{"compound": "clean Si(100)-p(2×2) surface with asymmetric dimers", "system": "surface Si atom (bonded to 3 Si, and to N of the adsorbate; 0.5 Å below the adsorbate-free surface's top heavy atom) beside intact adsorbed NH3, surface concentration Γ = 0.85 nm⁻²", "method": "r2SCAN ΔSCF on r2SCAN+rVV10 geometries", "Si 2p3/2 binding energy (referenced to the vacuum level of the adsorbate-free surface, calibrated to one measured line) [eV]": 105.07, "silicon 2p3/2 core-electron binding energy shift (ΔCEBE) from the same level in the substrate [eV]": 0.83, "initial-state Si 2p3/2 chemical shift referenced to the substrate signal [eV]": 0.65, "relaxation contribution to the Si 2p3/2 chemical shift with respect to the substrate peak [eV]": 0.18}